At the r²SCAN on r²SCAN+rVV10 geometries level, a surface Pd atom (bonded to 9 Pd, and to C of the adsorbate; 0.1 Å above the adsorbate-free surface's top heavy atom) beside the adsorbed product of the step ZnEt2 → ZnEt* + Et* on clean (111) surface of palladium (adsorption density 0.95 nm⁻²) (remark: the product may have lower forms) shows a Bader charge of Pd (ground state) of 0.07 e and a Bader charge of Pd (with the core hole, counting its charge) of 0.20 e.

At the DFT-r2SCAN level, vacancy-mediated migration of palladium in MoSi2 [I4/mmm, tetragonal] (on the Si sublattice, in a pair with one Si vacancy) shows a Bader charge of Pd (in the lowest state) of -0.49 e, a magnetic moment of Pd (in the lowest state) of 0 μB, a relaxation volume (in the lowest state) of 1.6 Å³, a shortest Pd-Mo distance (in the lowest state) of 2.53 Å and a shortest Pd-Si distance (in the lowest state) of 2.56 Å.

According to DFT-r2SCAN, Pd on Al's site in PtAl2 [Fm-3m] has a Bader charge of Pd of -0.37 e, a magnetic moment of Pd of 0 μB, a relaxation volume of 0.6 Å³, a shortest Pd-Pt distance of 2.65 Å and a shortest Pd-Al distance of 2.91 Å.

At the DFT-r2SCAN level, a substitutional palladium impurity at the ruthenium site (Pd_Ru) in RuSi [Pm-3m, cubic] shows a Bader charge of Pd of -0.60 e, a magnetic moment of Pd of 0 μB, a relaxation volume of 3.8 Å³, a shortest Pd-Si distance of 2.59 Å and a shortest Pd-Ru distance of 2.88 Å.

According to DFT-r2SCAN, palladium interstitial in amorphous HfO2 (q = 0, mean over supercells) (remark: a learned potential made the glass) has a Bader charge of Pd (at the transition state of migration) of 0.06 e, a net spin moment (at the transition state of migration) of 0.0 μB, a distance from Pd to its nearest atom (at the transition state of migration) of 2.04 Å and a strain energy of the glass (at the transition state of migration) of 1.73 eV.

At the DFT-r2SCAN level, a substitutional palladium impurity at the carbon site (Pd_C) in ZrC [Fm-3m, cubic] shows a Bader charge of Pd of -1.24 e, a magnetic moment of Pd of 0 μB, a relaxation volume of 14.7 Å³ and a shortest Pd-Zr distance of 2.56 Å.